First-principles data

compound	symmetry	case	functional	remark	A_iso(²⁵Mg) [MHz]	²⁵Mg axial hyperfine parameter b (A∥ = a + 2b) [MHz]
polar orthorhombic HfO2	Pca2_1	(Mg_Hf + La_Hf) complex, charge 0, spin 1/2, about C1 symmetry, nucleus: Mg with 7 O at 2.00 to 2.46 Å, part of the defect, 2.46 Å from the atom with the most spin	hybrid DFT (HSE06)	the electron may be partly the host's own; the isotropic part lacks core polarization	0.74	-0.24
MgO	-	(H_i + Ti_Mg) complex, charge 0, spin 1/2, about Cs symmetry, nucleus: Mg with 1 H at 1.84 Å and 6 O at 2.09 to 2.26 Å, 2.87 Å from the atom with the most spin, mean of 2 alike	PBEsol on HSE06 geometries	the isotropic part lacks core polarization	-0.03	-0.28
bixbyite In2O3	Ia-3	(Zr_In + Mg_In) complex, charge +1, spin 1/2, on the In site with 6 O at a mean 2.18 Å and the In site with 6 O at a mean 2.19 Å, about C1 symmetry, nucleus: Mg with 6 O at 2.12 to 2.20 Å, part of the defect, 2.19 Å from the atom with the most spin	hybrid DFT (HSE06)	the isotropic part lacks core polarization	2.00	-0.22
monoclinic ZrO2	P21/c	Mg on Zr's site next to Ti on Zr's site, charge -1, spin 1/2, about C1 symmetry, nucleus: Mg with 6 O at 2.10 to 2.27 Å, part of the defect, 2.17 Å from the atom with the most spin	PBEsol on HSE06 geometries	this charge is never the stable one; the isotropic part lacks core polarization	2.18	-0.18
hexagonal BN	-	(V_N + Mg_B) complex, at the measured lattice, charge +1, spin 1/2, about Cs symmetry, nucleus: Mg with 3 N at 1.98 to 2.19 Å, part of the defect, 1.98 Å from the atom with the most spin	DD-PBE0 on HSE06 geometries	the isotropic part lacks core polarization	11.7	-0.91
GaN	-	(Mg_Ga + Fe_Ga) complex, charge -1, spin 5/2, about Cs symmetry, nucleus: Mg with 4 N at 2.03 to 2.05 Å, part of the defect, 3.16 Å from the atom with the most spin	hybrid DFT (HSE06)	the isotropic part lacks core polarization	-0.34	-0.16
diamond (C)	-	(Si_C + Mg_C) complex, charge +1, spin 1/2, about Cs symmetry, nucleus: Mg with 9 C at 1.82 to 2.12 Å and 1 Si at 2.23 Å, part of the defect, 1.85 Å from the atom with the most spin	DD-PBE0 on HSE06 geometries	probably depends on the cell's size; the isotropic part lacks core polarization	0.83	-1.88
3C-SiC	-	Mg_Si defect, 3C polytype, charge +1, spin 3/2, about Td symmetry, nucleus: Mg with 4 C at 2.13 Å, part of the defect, 2.13 Å from the atom with the most spin	hybrid DFT (HSE06)	the isotropic part lacks core polarization	12.0	0.00